formula	symmetry	case	theory	result	measured
HfCrFeAl(110) surface	F-43m, cubic	film thickness 4.3 Å	DFT (LDA)	largest spin moment on one atom 2.674 μB	-
Rb₄GaI₅(110) surface	I4, tetragonal	film thickness 15.9 Å	DFT-PBEsol	surface energy 0.14 J/m2	-
Nb₈RhCo₂Sb₄	I-42m, tetragonal	neutral antisite Rh on the Nb sublattice, 30-atom host supercell, chemical potentials taken from the elemental phases	SevenNet-0 (machine-learned potential)	defect formation energy -0.10 eV	-
Sr2PtZn3Ge4	P-4m2	neutral Pt-on-Ge antisite (site 1 of 3), 30-atom cell	DFT-r2SCAN	mean outward shift of the defect site's first shell of neighbours 0.004 Å; largest shift of a host atom 0.238 Å	-
AgSbO₃	C2/m, monoclinic	Bi dopant on a Sb site, 1 out of 6	DFT-HSE06	computed widest gap near the Fermi level 1.519 eV; computed gap between filled and empty levels 1.519 eV	undoped AgSbO3 (phase not stated): band gap 2.58 eV
ordered Mg₀.₂₅Zn₀.₇₅O(100) surface	I4/mmm, tetragonal	film thickness 6.4 Å	DFT-PBEsol	ionization energy 4.85 eV	-
Rb₂YScSe₄	P2/m, monoclinic	Hf dopant on a Sc site, 1 out of 4	DFT-r2SCAN	computed widest gap near the Fermi level 1.914 eV; computed gap between filled and empty levels 0.000 eV	-
orthorhombic CrB(100) surface	-	film thickness 5.8 Å	HISS	density of states within about 0.2 eV of the Fermi level 0.323 states/eV per atom	-
HfNbN₂(110) surface	Pbcm, orthorhombic	film thickness 8.0 Å	vdW-DF	computed band gap 0.00 eV	-
Nb₂TiC₃	C2/m, monoclinic	-	DFT-PBEsol	density of states within about 0.4 eV of the Fermi level 0.337 states/eV per atom	-
LaAg2Zn	-	(11-20) film, about 11 Å thick (on the ordered crystal's own axes), with Li for the outermost Ag	DFT-PBEsol	mean distance to the nearest neighbour 2.754 Å; height between the outermost atoms 10.09 Å; distance from a replaced site to the nearest atom of the rest of the film 2.648 Å	-
ThPb₃	-	(111)-oriented film, thickness ~11 Å, In replacing the outermost Pb atoms	DFT-PBEsol	mean distance to the nearest neighbour 3.259 Å; height between the outermost atoms 8.426 Å; distance from a replaced site to the nearest atom of the rest of the film 3.413 Å	-